When a coherent epitaxial Au film on Pd(110) is calculated with DFT (PBEsol) (remark: the same calculation in r2SCAN+rVV10 missed its lab check on wetting), the wetting energy per atom for monolayer 1 (relative to unstrained bulk metal, negative if wetting is favorable) is -0.49 eV, the layer 2 addition energy per atom, relative to the equilibrium bulk metal is -0.06 eV, the layer 3 addition energy per atom, relative to the equilibrium bulk metal is -0.03 eV, the change in surface energy on adding the first monolayer, relative to the bulk metal is -0.74 J m⁻², the E_b(1 ML) = (E_slab + N E_atom − E_ML/slab)/N is 4.22 eV and the energy per atom to bury the first monolayer beneath the top substrate layer is 0.27 eV.